Simulation summary

We ran r2SCAN on an O vacancy near the interface of GeO2 on Ge(111) (0.6 Å into the amorphous GeO2 from interface 1, at a site bonded to 2 Ge) (remark: one site in one model; one charge is only metastable; not converged with the cell's size; the same calculation in HSE06 missed its lab check) and found that its transition level above valence band of Ge (+2/+1) is -0.52 eV and its transition level above valence band of Ge (+2/0) is -1.00 eV.
We ran r²SCAN ΔSCF on r²SCAN+rVV10 geometries on an N atom (in C6H18N3Sn; bonded to 2 C and Sn, and to Al of the surface; one of 2 alike) of reacted Sn(NMe2)4 (split into C6H18N3Sn (on Al) and C2H6N (on Al)) on adsorbate-free Al (111) facet (0.91 nm⁻² coverage) (remark: its lab check passed, but had no case like this; other products may be lower) and found that its core-level N 1s binding energy (from the Fermi level, calibrated to one measured line) is 398.07 eV.
When 4H-SiC (P63mc) with Pb on 2.78% of the Si sites (1.3×10²¹ cm⁻³) (periodic array of neutral dopants, site beside 4 C (hexagonal), at the undoped r2SCAN lattice, site symmetry 3m, no spin-orbit coupling) is calculated with LAK on r²SCAN geometries (remark: not checked against measurements; another form is close in energy, and other methods may prefer it), the band velocity relative to the undoped band's (corrected for the array's band folding, conduction band, at the level that one electron per dopant would reach) is 0.99, the spectral weight kept by the unfolded band (conduction band, at the level that one electron per dopant would reach) is 92 %, the share of the band on Pb (conduction band, at the level that one electron per dopant would reach) is 1.9 % and the share of the band on the replaced atom before doping (conduction band, at the level that one electron per dopant would reach) is 1.9 %.
We ran r²SCAN-D4//ωB97X-D3(BJ) on the gas-phase ion-pair formation e⁻ + Sc(iPr)Cl2 → Sc(iPr)Cl⁺ + Cl⁻ + e⁻ (remark: not checked against measurements) and found that its thermochemical threshold energy at 0 K is 7.56 eV.
We ran PW6B95-D3(BJ)//ωB97X-D3(BJ) on the gas-phase ligand exchange RuHF4 + SiH4 → RuH2F3 + SiH3F (remark: not checked against measurements; spin-contaminated) and found that its activation enthalpy at 298 K (from separated reactants, doublet path) is 89.9 kJ/mol.
When Re on Si's site in 4H-SiC in P63mc (4H polytype, charge +2, spin 1/2, on the quasi-cubic site of Si, about C1 symmetry, nucleus: C with 3 Si at 1.92 to 1.94 Å and 1 Re at 1.94 Å, 1.94 Å from the atom with the most spin) is calculated with DD-PBE0 on HSE06 geometries, the isotropic ¹³C hyperfine coupling a is -12.8 MHz, the axial ¹³C hyperfine coupling b (A∥ = a + 2b) is 3.64 MHz and the net spin on the atom (in its Voronoi cell) is 0.030 electrons.
When an iron–zinc defect pair (Fe_Ga–Zn_Ga) in beta-gallium oxide in C2/m, no. 12 (charge -1, spin 5/2, on the Ga site with 4 O at a mean 1.84 Å and the Ga site with 6 O at a mean 2.00 Å, about C1 symmetry, nucleus: O with 3 Ga at 1.86 to 2.08 Å and 1 Fe at 2.07 Å, 2.07 Å from the atom with the most spin) is calculated with HSE06, the isotropic ¹⁷O hyperfine coupling a is -9.86 MHz, the axial ¹⁷O hyperfine coupling b (A∥ = a + 2b) is -2.90 MHz, the quadrupole coupling eQVzz/h of ¹⁷O is -2.80 MHz, the field-gradient asymmetry η is 0.45, the net spin on the atom (in its Voronoi cell) is 0.081 electrons and the net s spin on the atom (in its PAW sphere) is 0.006 electrons.
When the reaction Ti(CH2)(CH3)Cp2* → Ti(CH3)Cp2* + CH2* on Si/Ti-terminated Ti5Si3(0001) is calculated with harmonic transition-state theory on r²SCAN+rVV10//rev-vdW-DF2 (remark: the same calculation in rev-vdW-DF2 missed its lab check on barriers; run without spin, with rev-vdW-DF2's change with spin added; the program warned about an electronic state; an adsorbate's ring lies on the surface, and has nearly left its metal; the barrier may be far too high, as the path may not begin at the reactant's lowest pose), the log10 of the backward rate constant in s⁻¹ (300 °C, per site at unit coverages) is -14.6.
We ran RPBE on one Zn adatom on TiN(111) fully covered with NH at the bulk-continuation N sites (no chemical reaction with the support) (remark: the same calculation in r2SCAN+rVV10 missed its lab check; an idealized termination) and found that its binding energy against the free atom (positive if bound) is 0.00 eV.
When Mo_Si near the a-SiO2/monolayer MoS2 interface (6.9 Å into the amorphous SiO2 from interface 2, at a site bonded to 4 O, Fermi level at the VBM of monolayer MoS2, against bcc Mo and Si) is calculated with HISS (remark: one site in one model; includes a wider rearrangement of the stack; a hybrid's energy for a metal is a doubtful reference; not checked against measurements), the formation energy (charge -1) is 8.77 eV.
When gaseous InMe2(CH2SiMe3) (name: dimethyl(trimethylsilylmethyl)indium) is calculated with binary-encounter-Bethe (BEB) theory on G0W0 levels//ωB97X-D3(BJ) (remark: not checked against measurements), the total electron-impact ionization cross section at 10 eV is 0.355 Å², the total electron-impact ionization cross section at 12 eV is 1.44 Å², the total electron-impact ionization cross section at 15 eV is 4.42 Å², the total electron-impact ionization cross section at 20 eV is 10.9 Å², the total electron-impact ionization cross section at 30 eV is 19.8 Å² and the total electron-impact ionization cross section at 50 eV is 26.6 Å².
We ran r²SCAN ΔSCF on r²SCAN+rVV10 geometries on a C atom (bonded to H and 2 C, and to N of the surface) of intact adsorbed RuCp2 on bare GaN(10-10) surface (1.01 nm⁻² coverage) (remark: its lab check passed, but had no case like this; partly dissociated, with a bond stretched by over 18%) and found that its core-level C 1s binding energy (from the vacuum level of the adsorbate-free surface, calibrated to one measured line) is 290.58 eV.